First-principles data

- V_O near the Al2O3/Al0.25Ga0.75N(0001) interface, 2.7 Å into amorphous Al2O3 from interface 1 (Ga face, (0001), of Al0.25Ga0.75N), site bonded to 4 Al: HSE06 hybrid DFT (remark: one site in one model; includes a wider rearrangement of the stack; not converged with the cell's size; a lower structure may be missing; this method missed its lab check) transition level above valence band of Al0.25Ga0.75N (+2/0) 3.39 eV, transition level below conduction band of Al0.25Ga0.75N (+2/0) 0.32 eV, transition level above valence band of amorphous Al2O3 (+2/0) 3.83 eV, transition level below conduction band of amorphous Al2O3 (+2/0) 1.61 eV
- interstitial H near the interface of Si3N4 on the polar faces of Al0.25Ga0.75N, 3.6 Å into the Al0.25Ga0.75N from interface 1, the metal face, (0001), of Al0.25Ga0.75N against Si3N4, bonded to 1 N at charge +1, bonded to 1 Al + 2 Ga at charge -1: TASK (remark: one site in one model; a metastable level in HSE06; the H stays a proton, with its electrons on the stack's own atoms; its depth differs with its charge; the same calculation in HSE06 missed its lab check) transition level above valence band of Al0.25Ga0.75N (0/-1) 1.86 eV
- Ga dangling bond (backed by three N) with added F near the interface of SiO2 on the polar faces of Al0.25Ga0.75N, in the Al0.25Ga0.75N layer, 0.5 Å from its metal-polar (0001) boundary with SiO2 (interface 1): TASK (remark: one site in one model; a lower structure may be missing; the passivant doesn't stay bonded at the defect; the defect moves or rebonds away from this site; the same calculation in HSE06 missed its lab check) transition level above valence band of Al0.25Ga0.75N (0/-1) 3.06 eV